DFT results

r2SCAN predicts that neutral antisite Y on the Na sublattice (Y_Na) in Na1 S2 Y1 (space group R-3m, #166) (simulation box of 28 atoms) has a mean outward shift of the defect site's first shell of neighbours of -0.103 Å and a largest shift of a host atom of 0.108 Å.
PBEsol gives a neutral B-site vacancy (V_B) in B2 Mn1 (space group P6/mmm, #191) (simulation box of 24 atoms) a mean outward shift of the defect site's first shell of neighbours of -0.057 Å and a largest shift of a host atom of 0.057 Å.
PBEsol predicts that a neutral Al-site vacancy (V_Al) (6-fold site) in ordered In0.5Ga0.5AlO3 (space group Cm, #8) (simulation box of 30 atoms) has a mean outward shift of the defect site's first shell of neighbours of 0.290 Å and a largest shift of a host atom of 0.470 Å.
PBE+D3(BJ) gives neutral antisite W on the Mo sublattice (W_Mo) (site 1 of 2) in ordered W0.25Mo0.75Se2 (space group P-6m2, #187) (simulation box of 36 atoms) a mean outward shift of the defect site's first shell of neighbours of 0.003 Å and a largest shift of a host atom of 0.005 Å.
PBE gives a neutral Ag-on-Cu antisite in AgCuIn2S4 (space group I-4) (32-atom cell) a mean outward shift of the defect site's first shell of neighbours of 0.188 Å and a largest shift of a host atom of 0.195 Å.
PBEsol gives a neutral In vacancy in Sc2InN3 (space group C2/m) (36-atom cell) a mean outward shift of the defect site's first shell of neighbours of 0.099 Å and a largest shift of a host atom of 0.126 Å.
r2SCAN gives a neutral Al-site vacancy (V_Al) (site 2 of 2) in hexagonal Laves phase ZrAl2 (simulation box of 36 atoms) a mean outward shift of the defect site's first shell of neighbours of -0.157 Å and a largest shift of a host atom of 0.169 Å.
PBE+D3(BJ) predicts that neutral antisite Se on the S sublattice (Se_S) (next to 1 Hf and 2 Sn) in Hf1 S2 Se2 Sn1 (space group Pm, #6) (simulation box of 24 atoms) has a mean outward shift of the defect site's first shell of neighbours of 0.025 Å and a largest shift of a host atom of 0.077 Å.